Computed values

Calculations on Sr3Al2O6 (space group R-3) with r2SCAN meta-GGA yield a magnetic moment of 0.0 μ_B/atom.

With r2SCAN meta-GGA, we obtain for PdCr2O6 (space group Pnnm) a magnetic moment of 0.0 μ_B/atom.

Calculations on AgCdGaS3 (space group Cm) with r²SCAN+rVV10 yield a magnetic moment of 0.0 μ_B/atom.

With r2SCAN meta-GGA, we obtain for Mg16Al13 (space group I-43m) a magnetic moment of 0.0 μ_B/atom.

Calculations on LiBH3 (space group C2/m) with r²SCAN+rVV10 yield a magnetic moment of 0.0 μ_B/atom.

Calculations on CdAlAsS (space group R3m) with r²SCAN+rVV10 yield a magnetic moment of 0.0 μ_B/atom.

With r²SCAN+rVV10, we obtain for LaNiAs2 (space group P4/nmm) a magnetic moment of 0.0 μ_B/atom.

With r2SCAN meta-GGA, we obtain for Sr2Ir3O8 (space group C2/m) a magnetic moment of 0.0 μ_B/atom.

Calculations on ordered Sb2Te1.5Se1.5 (space group R3m) with r²SCAN+rVV10 yield a magnetic moment of 0.0 μ_B/atom.

Calculations on Zr8FeRh3 (space group C222) with r2SCAN meta-GGA (remark: the magnetic order is undecided) yield a magnetic moment of 0.2 μ_B/atom.

Calculations on NiSc3AlS7 (space group P63) with r2SCAN meta-GGA yield a magnetic moment of 0.0 μ_B/atom.

With r2SCAN meta-GGA, we obtain for zinc-blende aluminum phosphide (space group F-43m) a magnetic moment of 0.0 μ_B/atom.

With r2SCAN meta-GGA, we obtain for Ba2PI (space group R-3m) a magnetic moment of 0.0 μ_B/atom.

Calculations on rosiaite (lead metaantimonate) with r2SCAN meta-GGA yield a magnetic moment of 0.0 μ_B/atom.

Calculations on NbSi (space group Cmcm) with r2SCAN meta-GGA yield a magnetic moment of 0.0 μ_B/atom.

With r²SCANh, we obtain for ordered Cd0.5Zn0.5Te (space group I-42d) a magnetic moment of 0.0 μ_B/atom.

With r2SCAN meta-GGA, we obtain for CaB4 (space group P4/mbm) a magnetic moment of 0.0 μ_B/atom.

With r2SCAN meta-GGA, we obtain for CuAsS (space group Pbcn) a magnetic moment of 0.0 μ_B/atom.

With r²SCAN+D4, we obtain for IrSbTe (space group P213) a magnetic moment of 0.0 μ_B/atom.

Calculations on YCoNi (space group Imma) with r2SCAN meta-GGA yield a magnetic moment of 0.0 μ_B/atom.

Calculations on LaSnBi (space group P4/nmm) with rev-vdW-DF2 yield a magnetic moment of 0.0 μ_B/atom.

Calculations on Pb5Bi2S8 (space group C2/m) with r²SCAN+rVV10 yield a magnetic moment of 0.0 μ_B/atom.

With r²SCAN+rVV10, we obtain for ZnPdTeO6 (space group P42nm) a magnetic moment of 0.0 μ_B/atom.

Calculations on layered perovskite Sr2MoO4 (space group I4/mmm) with r2SCAN meta-GGA yield a magnetic moment of 0.0 μ_B/atom.